Computed values

[transition-state theory on ωB97M-V//r²SCAN+rVV10] amorphous Si3N4 surface with 4.3 NH2 nm⁻² and 4.3 NH nm⁻², reaction N-H* + MoO2Cl2 → N-MoO2Cl* + HCl at a full inhibitor layer of 1,2,4-triazole (bound by triazole + NH2* → C2H2N3* + NH3; 3.4 per nm²), less one molecule per cell,, A = 1.16 nm², P = 10 Pa (remark: not checked against measurements; its edge-sharing tetrahedra may be unusually reactive; one patch of a glass that a learned potential made; the slab has a lower form; with estimated vibrations): E_a(from adsorbed state, 400 °C) in the Arrhenius rate law = 2.02 eV, log10 k_fwd (k_fwd in s⁻¹, adsorbed reactant) at 400 °C = -1.9, decadic logarithm of the reverse reaction rate constant, k in s⁻¹, at 400 °C = 11.0, decadic logarithm of the reaction probability per incident molecule at 400 °C = -8.2
[transition-state theory on r²SCAN+rVV10] clean (100) surface of TiN, reaction MoCl5 → MoCl5* (between the inhibitors) at a full inhibitor layer of benzotriazole (bound by benzotriazole → C6H4N3* + ½ H2; 5.0 per nm²), less one molecule per cell,, A = 1.78 nm², P = 10 Pa (remark: not checked against measurements; from a constrained structure, not a true saddle; its electronic state is in doubt; the adsorbed precursor is ionized, so this holds only at about one per cell; the top may be a constrained point on the way into the layer; with estimated vibrations): E_a(from adsorbed state, 400 °C) in the Arrhenius rate law = 1.37 eV, log10 of the forward prefactor in s⁻¹ at 400 °C, with the adsorbed state as the initial state = 12.2, log10 k_fwd (k_fwd in s⁻¹, adsorbed reactant) at 400 °C = 1.9, log₁₀ of the forward reaction rate per surface site (s⁻¹) at 400 °C, back reaction ignored = -3.2
[transition-state theory on rev-vdW-DF2//r²SCAN+rVV10] a-HfO2 (6.7 OH/nm²), reaction O-H* + MoCl5 → O-MoCl4* + HCl at a full inhibitor layer of butylphosphonic acid (bound by BuPO3H2 + OH* → PC4H10O3* + H2O; 3.3 per nm²), A = 1.19 nm², P = 10 Pa (remark: not checked against measurements; a higher saddle may lie on the way; an unconfirmed saddle; one patch of a glass that a learned potential made; with estimated vibrations): E_a(from adsorbed state, 400 °C) in the Arrhenius rate law = 0.94 eV, log10 k_fwd (k_fwd in s⁻¹, adsorbed reactant) at 400 °C = 4.8, decadic logarithm of the reverse reaction rate constant, k in s⁻¹, at 400 °C = 9.3, decadic logarithm of the reaction probability per incident molecule at 400 °C = -8.9
[transition-state theory on r²SCAN+rVV10] bare W(110), reaction HfCp2Me2 → C12H15Hf* + H* (by C-H scission; HfCp2Me2 = bis(cyclopentadienyl)dimethylhafnium), 1.13 nm² cell, gas at 10 Pa (remark: this method missed its lab check on sticking probabilities; a higher saddle may lie on the way; a lower path may exist; the adsorbed molecule has a nearly broken bond; with estimated vibrations): E_a(from adsorbed state, 250 °C) in the Arrhenius rate law = 2.66 eV, log10 of the forward prefactor in s⁻¹ at 250 °C, with the adsorbed state as the initial state = 13.4, log10 k_fwd (k_fwd in s⁻¹, adsorbed reactant) at 250 °C = -12.2
[transition-state theory on r²SCAN+rVV10] clean Cu(111), reaction HfCp(NMe2)3 → C11H22HfN3* + H* (by C-H scission; HfCp(NMe2)3 = (cyclopentadienyl)tris(dimethylamido)hafnium) at a full inhibitor layer of aniline (bound by aniline → C6H6N* + ½ H2; 5.4 per nm²), less one molecule per cell,, A = 1.48 nm², P = 10 Pa (remark: not checked against measurements; an unconfirmed saddle; with estimated vibrations): E_a(from adsorbed state, 250 °C) in the Arrhenius rate law = 2.12 eV, log10 of the forward prefactor in s⁻¹ at 250 °C, with the adsorbed state as the initial state = 12.7, log10 k_fwd (k_fwd in s⁻¹, adsorbed reactant) at 250 °C = -7.7, decadic logarithm of the reaction probability per incident molecule at 250 °C = -22.1
[transition-state theory on rev-vdW-DF2//r²SCAN+rVV10] clean Ru(0001), reaction Ru(tmm)(CO)3 → Ru(tmm)(CO)2* + CO* (Ru(tmm)(CO)3 = tricarbonyl(trimethylenemethane)ruthenium) at a full inhibitor layer of butylphosphonic acid (bound by BuPO3H2 → PC4H10O3* + ½ H2; 5.7 per nm²), A = 1.57 nm², P = 10 Pa (remark: not checked against measurements; a structure isn't fully relaxed; a surface atom is drawn up, over an unknown barrier; from a constrained structure, not a true saddle; other bonds change too; the reference layer relaxed to a lower form; with estimated vibrations): E_a(from adsorbed state, 250 °C) in the Arrhenius rate law = 5.88 eV, log10 k_fwd (k_fwd in s⁻¹, adsorbed reactant) at 250 °C = -44.2, decadic logarithm of the reaction probability per incident molecule at 250 °C = -58.6
[transition-state theory on HSE06-D3(BJ)//r²SCAN+rVV10] amorphous SiO2 with 4.1 OH per nm², reaction O-H* + HfCp(OMe)3 → O-Hf(C5H5)(OMe)2* + MeOH (HfCp(OMe)3 = (cyclopentadienyl)trimethoxohafnium) at a full inhibitor layer of bis(dimethylamino)dimethylsilane (bound by SiMe2(NMe2)2 + H* → SiC4H12N* + C2H7N; 2.1 per nm²), less one molecule per cell,, 1.45 nm² cell, gas at 10 Pa (remark: not checked against measurements; one patch of a glass that a learned potential made; the reference layer relaxed to a lower form; the slab has a lower form; with estimated vibrations): E_a(from adsorbed state, 250 °C) in the Arrhenius rate law = 0.28 eV, log10 k_fwd (k_fwd in s⁻¹, adsorbed reactant) at 250 °C = 6.5, decadic logarithm of the reverse reaction rate constant, k in s⁻¹, at 250 °C = 10.2, decadic logarithm of the reaction probability per incident molecule at 250 °C = -3.7
[transition-state theory on rev-vdW-DF2//r²SCAN+rVV10] clean Mo(110), reaction MoO2Cl2 → MoOCl2* + O* at a full inhibitor layer of 1-hexyne (bound by BuCCH → C6H9* + ½ H2; 5.9 per nm²), A = 1.54 nm², P = 10 Pa (remark: not checked against measurements; from a constrained structure, not a true saddle; the inhibitors move aside, over an unknown barrier; the top may be a constrained point on the way into the layer; with estimated vibrations): E_a(from adsorbed state, 400 °C) in the Arrhenius rate law = 2.81 eV, log10 k_fwd (k_fwd in s⁻¹, adsorbed reactant) at 400 °C = -8.9, decadic logarithm of the reverse reaction rate constant, k in s⁻¹, at 400 °C = -12.6, decadic logarithm of the reaction probability per incident molecule at 400 °C = -23.5
[transition-state theory on optB88-vdW//r²SCAN+rVV10] bare TiSi2(001) in the C54 phase, reaction [C2H5O]* + MoO2Cl2 → Cl* + [C2H5O]MoO2Cl at a full inhibitor layer of ethanol (bound by EtOH → C2H5O* + H*; 5.1 per nm²), A = 1.57 nm², P = 10 Pa (remark: not checked against measurements; from a constrained structure, not a true saddle; the slab has a lower form; the top may be a constrained point on the way into the layer; with estimated vibrations): E_a(from adsorbed state, 400 °C) in the Arrhenius rate law = 0.62 eV, log10 k_fwd (k_fwd in s⁻¹, adsorbed reactant) at 400 °C = 7.1, decadic logarithm of the reaction probability per incident molecule at 400 °C = -5.3
[transition-state theory on r²SCAN+rVV10] Cu2O(100) slab with 5.6 bridge-bonded OH per nm² (native Cu oxide model), reaction Ru(EtCp)2 → C14H17Ru* + H* (by C-H scission, and then H2O leaves to the gas; Ru(EtCp)2 = bis(ethylcyclopentadienyl)ruthenium) at a full inhibitor layer of acetylacetone (enol) (bound by Hacac + OH* → C5H7O2* + H2O; 2.8 per nm²), less one molecule per cell,, A = 1.43 nm², P = 10 Pa (remark: not checked against measurements; with estimated vibrations): E_a(from adsorbed state, 250 °C) in the Arrhenius rate law = 1.44 eV, log10 of the forward prefactor in s⁻¹ at 250 °C, with the adsorbed state as the initial state = 13.5, log10 k_fwd (k_fwd in s⁻¹, adsorbed reactant) at 250 °C = -0.3, decadic logarithm of the reverse reaction rate constant, k in s⁻¹, at 250 °C = 2.9, decadic logarithm of the reaction probability per incident molecule at 250 °C = -10.8
[transition-state theory on r²SCAN+rVV10] amorphous Al2O3 with 7.2 OH per nm², reaction [C2H3O2]* + Mo(C6H6)2 → [C2H3O2]Mo(C6H6)* + C6H6 at a full inhibitor layer of acetic acid (bound by AcOH + OH* → C2H3O2* + H2O; 5.4 per nm²), less one molecule per cell,, 1.11 nm² cell, gas at 10 Pa (remark: not checked against measurements; a lower path may exist; from a constrained structure, not a true saddle; one patch of a glass that a learned potential made; the constraint may raise the top; the reference layer relaxed to a lower form; the slab has a lower form; the true top may be higher; with estimated vibrations): E_a(from adsorbed state, 250 °C) in the Arrhenius rate law = 2.48 eV, log10 of the forward prefactor in s⁻¹ at 250 °C, with the adsorbed state as the initial state = 11.7, log10 k_fwd (k_fwd in s⁻¹, adsorbed reactant) at 250 °C = -12.2
[transition-state theory on optB88-vdW//r²SCAN+rVV10] germanium (100) surface, 2×1 dimer reconstruction, with one hydrogen atom on each dimer atom, reaction Ge-H* + Ge2H6 → Ge-GeH2(GeH3)* + H2, A = 1.28 nm², P = 10 Pa (remark: r2SCAN+rVV10 missed its lab check on sticking probabilities; a lower path may exist): E_a(from adsorbed state, 250 °C) in the Arrhenius rate law = 1.45 eV, log10 k_fwd (k_fwd in s⁻¹, adsorbed reactant) at 250 °C = -1.7, decadic logarithm of the reverse reaction rate constant, k in s⁻¹, at 250 °C = -8.6, decadic logarithm of the reaction probability per incident molecule at 250 °C = -14.0
[transition-state theory on optB88-vdW//r²SCAN+rVV10] silicon (100) surface, 2×1 dimer reconstruction, with one hydrogen atom on each dimer atom, reaction Si-H* + Si2Cl6 → Si-Cl* + SiH(SiCl3)Cl2, A = 1.18 nm², P = 10 Pa (remark: r2SCAN+rVV10 missed its lab check on sticking probabilities): E_a(from adsorbed state, 250 °C) in the Arrhenius rate law = 1.39 eV, log10 k_fwd (k_fwd in s⁻¹, adsorbed reactant) at 250 °C = -0.7, decadic logarithm of the reverse reaction rate constant, k in s⁻¹, at 250 °C = -0.1, decadic logarithm of the reaction probability per incident molecule at 250 °C = -12.7
[transition-state theory on rev-vdW-DF2//r²SCAN+rVV10] hydroxylated m-ZrO2(-111) slab carrying 4.5 bridging OH per nm², reaction O-H* + HfCl4 → O-HfCl3* + HCl at a full inhibitor layer of bis(dimethylamino)dimethylsilane (bound by SiMe2(NMe2)2 + H* → SiC4H12N* + C2H7N; 2.3 per nm²), less one molecule per cell,, A = 1.33 nm², P = 10 Pa (remark: not checked against measurements; with estimated vibrations): E_a(from adsorbed state, 250 °C) in the Arrhenius rate law = 1.01 eV, log10 k_fwd (k_fwd in s⁻¹, adsorbed reactant) at 250 °C = 3.4, decadic logarithm of the reverse reaction rate constant, k in s⁻¹, at 250 °C = 7.6, k_B T² d ln k_des/dT for the gaseous product at 250 °C = 0.27 eV, base-10 logarithm of the product desorption rate constant in s⁻¹ at 250 °C = 12.6, decadic logarithm of the reaction probability per incident molecule at 250 °C = 0.0
[transition-state theory on optB88-vdW//r²SCAN+rVV10] clean Co(0001), reaction Mo(C6H6)2 → C12H11Mo* + H* (by C-H scission), A = 0.84 nm², P = 10 Pa (remark: r2SCAN+rVV10 missed its lab check on sticking probabilities; a higher saddle may lie on the way; crowded by its periodic images; the adsorbed molecule has a nearly broken bond): E_a(from adsorbed state, 250 °C) in the Arrhenius rate law = 0.86 eV, log10 k_fwd (k_fwd in s⁻¹, adsorbed reactant) at 250 °C = 4.2